Calculated properties

At the GGA-PBEsol level, CoPdSi4 (#166) (-3% strain applied along the [0001] axis) (remark: doubtful: the average over energy may be far from the value at the Fermi level itself, and can even change the other way) shows a density of states within about 0.4 eV of the Fermi level of 0.219 states/eV per atom.

According to GGA-PBEsol, CoCu3Al8 (#5) (+1.5% (001) biaxial strain) has a density of states within about 0.4 eV of the Fermi level of 0.398 states/eV per atom, an energy relative to the unstrained cell of 2.661 meV/atom and a mean in-plane stress, positive in tension of 1.937 GPa.

According to WC, HfV3O8 (#65) has a density of states within about 0.4 eV of the Fermi level of 0.423 states/eV per atom, a spin polarisation near the Fermi level of 90.99 % and a largest spin moment on one atom of 0.923 μB.

At the GGA-PBE level, FeCo2IrAl8 (#123) (P = 4 GPa) shows a density of states within about 0.4 eV of the Fermi level of 0.558 states/eV per atom.

At the GGA-PBE level, Sb4GaAlAs6 (#156) shows a density of states within about 0.4 eV of the Fermi level of 0.310 states/eV per atom.

At the revPBE+D3 level, GeSSe (#5) (remark: doubtful) shows a density of states within about 0.4 eV of the Fermi level of 0.205 states/eV per atom.

According to PBE+D3(BJ), Mo3TaS8 (P-6m2) has a density of states within about 0.4 eV of the Fermi level of 0.173 states/eV per atom.

According to PBE+D3(BJ), Hf2ZrVSe8 (#164) (-2% (0001) biaxial strain) has a density of states within about 0.4 eV of the Fermi level of 0.330 states/eV per atom, a spin polarisation near the Fermi level of 43.79 %, a largest spin moment on one atom of 1.161 μB, an energy relative to the unstrained cell of 7.190 meV/atom and a mean in-plane stress, positive in tension of -2.580 GPa.

According to GGA-PBE, W2Mo2GeSi7 (#99) (+2.4% (001) biaxial strain) has a density of states within about 0.4 eV of the Fermi level of 0.136 states/eV per atom, an energy relative to the unstrained cell of 21.81 meV/atom and a mean in-plane stress, positive in tension of 10.18 GPa.

At the GGA-PBEsol level, HfTiNbN3 (#164) (+3% uniaxial deformation along [0001], cell otherwise fixed) shows a density of states within about 0.4 eV of the Fermi level of 0.408 states/eV per atom, an energy relative to the unstrained cell of 12.72 meV/atom and a uniaxial stress, positive in tension of 12.86 GPa.

According to r2SCAN meta-GGA, W5Ge3 (#193) (+1.5% (0001) biaxial strain) has a density of states within about 0.4 eV of the Fermi level of 0.679 states/eV per atom.

At the GGA-PBE level, V4InC3 (#194) shows a density of states within about 0.4 eV of the Fermi level of 0.469 states/eV per atom.

According to r2SCAN meta-GGA, In3Al3N2Sb4 (#156) has a density of states within about 0.4 eV of the Fermi level of 0.152 states/eV per atom.

At the DFT-LDA level, ZnIn2P2Br2 (R3m) shows a density of states within about 0.4 eV of the Fermi level of 0.251 states/eV per atom.

At the GGA-PBEsol level, Ba4BiAsSb2O12 (#139) (+2% strain applied along the [001] axis) shows a density of states within about 0.4 eV of the Fermi level of 0.071 states/eV per atom, an energy relative to the unstrained cell of 3.002 meV/atom and a uniaxial stress, positive in tension of 3.326 GPa.

According to PBE+D3(BJ), TaMo3Se8 (Imm2) (+1% biaxial strain in the (010) plane) (remark: doubtful) has a density of states within about 0.4 eV of the Fermi level of 0.264 states/eV per atom.

At the GGA-PBEsol level, Fe9CoPt2 (P2/m) (+3.6% shear strain between [001] and [010]) shows a density of states within about 0.4 eV of the Fermi level of 0.830 states/eV per atom, a spin polarisation near the Fermi level of -38.94 %, a largest spin moment on one atom of 2.739 μB, an energy relative to the unstrained cell of 5.485 meV/atom and a shear stress of 4.036 GPa.

According to GGA-PBE, Ti2TaVS8 (#35) (+0.5% (100) biaxial strain) has a density of states within about 0.4 eV of the Fermi level of 0.446 states/eV per atom, a spin polarisation near the Fermi level of 42.45 % and a largest spin moment on one atom of 1.433 μB.

According to PBE+D3(BJ), AlB7P8 (#44) has a density of states within about 0.4 eV of the Fermi level of 0.052 states/eV per atom.

At the DFT-LDA level, Cr3CuZn4 (Im-3m) shows a density of states within about 0.4 eV of the Fermi level of 0.672 states/eV per atom and a largest spin moment on one atom of 2.844 μB.

At the optB86b-vdW level, Hf3Au4 (#148) shows a density of states within about 0.4 eV of the Fermi level of 0.826 states/eV per atom.

At the GGA-PBEsol level, o-ZrRuP (+0.5% strain applied along the [001] axis) shows a density of states within about 0.4 eV of the Fermi level of 0.555 states/eV per atom, an energy relative to the unstrained cell of 0.371 meV/atom and a uniaxial stress, positive in tension of 1.445 GPa.

According to GGA-PBE, KCo2Hg9 (#191) (+2% strain applied along the [1-100] axis) has a density of states within about 0.4 eV of the Fermi level of 0.730 states/eV per atom, a spin polarisation near the Fermi level of -47.12 %, a largest spin moment on one atom of 1.311 μB, an energy relative to the unstrained cell of 0.724 meV/atom and a uniaxial stress, positive in tension of 0.436 GPa.

According to GGA-PBE, NiAs-type CrTe (opposite spins on successive (0001) layers) (remark: doubtful) has a density of states within about 0.4 eV of the Fermi level of 0.989 states/eV per atom and an energy relative to the ferromagnetic start of 90.24 meV per Cr atom.

At the GFN1-xTB (tight binding) level, Si6CGe5 (#156) (-3% (0001) biaxial strain) shows a density of states within about 0.4 eV of the Fermi level of 0.123 states/eV per atom, an energy relative to the unstrained cell of 23.36 meV/atom and a mean in-plane stress, positive in tension of -5.797 GPa.

According to GGA-PBE, TaWO4 (#113) (+3% uniaxial deformation along [100], cell otherwise fixed) has a density of states within about 0.4 eV of the Fermi level of 0.373 states/eV per atom.

At the r²SCAN+rVV10 level, V5B2Si (#140) (+1.2% strain applied along the [100] axis) shows a density of states within about 0.4 eV of the Fermi level of 0.435 states/eV per atom.

According to DFT-LDA, Sn6SSe3Te2 (#12) (cell parameters taken from Ge6SSe3Te2) has a density of states within about 0.4 eV of the Fermi level of 0.173 states/eV per atom.

At the GGA-PBE level, Nb3VC3Si (#156) shows a density of states within about 0.4 eV of the Fermi level of 0.502 states/eV per atom.

At the GGA-PBE level, Hf3Al3C5 (#194) shows a density of states within about 0.4 eV of the Fermi level of 0.083 states/eV per atom.

According to GGA-PBEsol, NbTi3O8 (#71) (under biaxial strain of -1.5% in the (001) plane, other dimensions fixed) (remark: doubtful: the average over energy may be far from the value at the Fermi level itself, and can even change the other way) has a density of states within about 0.4 eV of the Fermi level of 0.341 states/eV per atom.

According to GGA-PBEsol, ReMoS4 (#164) (cell parameters taken from TaMoS4) has a density of states within about 0.4 eV of the Fermi level of 0.473 states/eV per atom.